an α-In2Se3 bilayer with inward-facing fourfold-coordinated sides along the AcBbA BcCaB → AcBbA CaAbC sliding path (+1% in-plane biaxial strain, sites labeled bottom to top, uppercase for anions and lowercase for cations) was studied in DFT-LDA (remark: not checked against measurements), where its 2D elastic constant C11 of one layer equals 67.5 N/m and its 2D elastic constant C12 of one layer equals 26.7 N/m.